TlF3(010) [Pnma] covered by HfSiS(001) [P4/nmm] was studied in r2SCAN+rVV10 with HSE06 band edges (remark: this method failed a lab check: a barrier's change between two metals on one substrate), where its n-type SBH equals -0.691 eV and its p-type SBH equals 3.93 eV.
Ga2AsP(100) [P-4m2] [zincblende (110)] covered by TiC(100) [Fm-3m] was studied in r2SCAN+rVV10 with HSE06 band edges (remark: this method failed a lab check: a barrier's change between two metals on one substrate), where its n-type SBH equals 0.453 eV and its p-type SBH equals 1.31 eV.